Computed values

| formula | case | theory | remark | result |
|---|---|---|---|---|
| near-interfacial V_O in an amorphous La₂O₃/HfO₂ bilayer, both layers amorphous | site in the amorphous HfO₂ film, 1.2 Å off interface 2, bonds to 3 hafnium and 1 lanthanum | HSE06 | one site in one model; a lower structure may be missing; this method missed its lab check | effective correlation energy U (charge +1) -0.24 eV |
| Ga substituting for As near the interface of HfO₂ on GaAs(110) | d = 5.2 Å from interface 1 on the GaAs side, upper GaAs (110) face contacting HfO₂, 4×Ga coordination | TASK | one site in one model; the same calculation in HSE06 missed its lab check | effective correlation energy U (charge 0) 0.47 eV; effective correlation energy U (charge -1) 0.19 eV |
| interstitial-type O defect near the boundary of non-crystalline HfO₂ on non-crystalline InGa₃Zn₂O₈ | 0.1 Å inside amorphous HfO₂ from interface 2, 1×Hf + 2×O bonding in charge state +2, 2×Hf + 1×In in charge state -2 | TASK | one site in one model; not converged with the cell's size; the same calculation in HSE06 missed its lab check | effective correlation energy U (charge -1) -0.47 eV |
| N substituting for O near the interface of Al₂O₃ on GaN(0001) | 2.7 Å deep in a-Al₂O₃ on Ga-face GaN (0001), interface 1, 3 Al neighbours | r2SCAN | one site in one model; includes a wider rearrangement of the stack; not converged with the cell's size; the same calculation in HSE06 missed its lab check | effective correlation energy U (charge 0) 1.46 eV |
| interstitial-type O defect near the boundary of non-crystalline HfO₂ on non-crystalline In₃GaZn₂O₈ | 1.0 Å into the amorphous HfO₂ layer from interface #1, charge-+2 geometry bonded to 2 Hf + 1 O + 1 Zn, charge--2 geometry bonded to 1 Hf + 1 In + 1 Zn | HSE06 | one site in one model; this method missed its lab check | effective correlation energy U (charge 0) 0.87 eV; effective correlation energy U (charge -1) -0.76 eV |
| a Mo vacancy near the interface of amorphous SiO2 on monolayer MoS2 | 3.1 Å into the monolayer MoS2 from interface 2, at a site bonded to 6 S | HSE06+D3(BJ) | one site in one model; includes a wider rearrangement of the stack; the carrier is trapped on other atoms nearby; not converged with the cell's size; this method missed its lab check | effective correlation energy U (charge 0) 0.57 eV; effective correlation energy U (charge -1) 0.70 eV |
| interstitial oxygen near the HfO₂/Si(001) heterointerface | 0.6 Å into the Si from interface 2, the lower (001) face of Si against HfO2, bonded to 2 Si at charge 0, bonded to 1 Hf + 1 Si at charge -2 | HSE06 | one site in one model; includes a wider rearrangement of the stack; its rebonding leaves an atom further out short of a bond; the defect moves or rebonds away from this site; its depth differs with its charge; this method missed its lab check | effective correlation energy U (charge -1) -0.60 eV |
| Ga vacancy near the Al₂SiO₅/GaN(0001) interface | 6.1 Å deep in GaN from interface 1, the Ga-polar (0001) face of GaN in contact with Al₂SiO₅, 4-fold N coordinated | TASK | one site in one model; the same calculation in HSE06 missed its lab check | effective correlation energy U (charge -1) 0.44 eV; effective correlation energy U (charge -2) 0.43 eV |
| vacant O site near the amorphous HfO₂/monolayer WSe₂ interface | z = 3.2 Å into a-HfO₂ (z = 0 at interface 1), bonding neighbors: 3 Hf | HISS | one site in one model; a nearby site is lower; a lower state of another sort isn't counted; the defect moves or rebonds away from this site; a lower structure may be missing; the same calculation in HSE06 missed its lab check | effective correlation energy U (charge +1) 0.41 eV |
| interstitial O near the interface of amorphous SiO2 on amorphous InGaZnO4 | 1.2 Å into the amorphous InGaZnO4 from interface 1, bonded to 1 In + 1 O at charge +2, bonded to 2 Ga + 1 In at charge -2 | r2SCAN | one site in one model; includes a wider rearrangement of the stack; the defect moves or rebonds away from this site; not converged with the cell's size; the same calculation in HSE06 missed its lab check | effective correlation energy U (charge +1) 0.06 eV |
| V_Ge close to the interface between pseudomorphic Ge and Si(001) | 2.2 Å on the Ge side of interface 1, site bonded to 4 Ge atoms | HISS | one site in one model; the same calculation in HSE06 missed its lab check | effective correlation energy U (charge -1) 0.34 eV |
| As vacancy near the heterointerface of In₀.₅Al₀.₅As grown pseudomorphically on In₀.₅Ga₀.₅As(001) | z = 9.5 Å into In₀.₅Ga₀.₅As, with z = 0 at interface 2, site surrounded by 2 Ga and 2 In nearest neighbours | HISS | one site in one model; the same calculation in HSE06 missed its lab check | effective correlation energy U (charge +2) -0.57 eV; effective correlation energy U (charge +1) 1.39 eV |
| interstitial O in amorphous Ga-Zn oxide (Ga:Zn = 1:1) | at a site where it rests at charge 0 as a peroxide ion, with O bonded to Zn at 1.96 Å, Zn at 2.07 Å, and O bonded to Zn at 2.03 Å, Zn at 2.16 Å, Zn at 2.19 Å, Zn at 2.42 Å | DD-PBE0 | a learned potential made the glass; not checked against measurements, and a related check on crystals missed; a single hole may be bound too weakly; one site in one model; may include the glass's own relaxation; a lower form of another sort isn't counted | effective correlation energy U -1.17 eV |
| interstitial O₂ molecule in a-GaZnO with Ga:Zn = 5:1 | adjacent to a void, where the charge 0 state is a triplet O₂ molecule with no metal bound to either O | HSE06 | a learned potential made the glass; not checked against measurements, and a related check on crystals missed; one site in one model | effective correlation energy U 0.00 eV |
| interstitial-type O defect near the boundary of non-crystalline ZrO₂ on non-crystalline Al₂O₃ | depth 0.2 Å in a-Al₂O₃ from interface 2, q = 0: 1 Al, 1 O and 2 Zr neighbours, q = -2: 1 Al and 2 Zr neighbours | HISS | one site in one model; not converged with the cell's size; the same calculation in HSE06 missed its lab check | effective correlation energy U (charge -1) -0.83 eV |
| a Si vacancy near the interface of Si2N2O on Si(001) | 5.0 Å into the Si from interface 2, at a site bonded to 4 Si | TASK | one site in one model; a nearby site is lower; a lower state of another sort isn't counted; its rebonding leaves an atom further out short of a bond; not converged with the cell's size; the same calculation in HSE06 missed its lab check | effective correlation energy U (charge +1) -0.14 eV; effective correlation energy U (charge 0) 1.25 eV |